r²SCAN predicts that tausonite (strontium titanium trioxide) has a vertical energy gap from the conduction band edge to the next band up of 0.00 eV, a minimum energy spacing between the highest and second-highest valence bands near the band edge of 0.00 eV, a m_h* along the lightest direction of 1.84 m_0, an effective hole mass m_h* along the direction of largest mass of 1.84 m_0, a splitting between the spin-up and spin-down valence band maxima of 0.00 eV and a vertical energy spacing from the valence band edge to the next band below of 0.00 eV.